| Formula | System | Functional | Remark | Mean reaction energy of the molecules added between 0 and 0.7 per nm² [eV] | Mean reaction energy of the molecules added between 0.7 and 1.4 per nm² [eV] | Mean reaction energy of the molecules added between 1.4 and 2 per nm² [eV] | Mean reaction energy of the molecules added between 2 and 2.7 per nm² [eV] | Mean reaction energy of the molecules added between 2.7 and 3.4 per nm² [eV] |
|---|---|---|---|---|---|---|---|---|
| amorphous MoO₃ surface bearing 4.1 OH groups per square nanometer, a model of the native oxide on Mo metal | inhibitor layer of (dimethylamino)trimethylsilane (bound by SiMe3(NMe2) + H* → SiC3H9* + C2H7N), supercell area of 1.46 nm² | HSE06-D3(BJ)//r2SCAN+rVV10 | r2SCAN+rVV10 missed its lab check on layers' densities and losses; one patch of a glass that a learned potential made | -1.13 | -1.07 | -0.83 | -0.64 | -0.34 |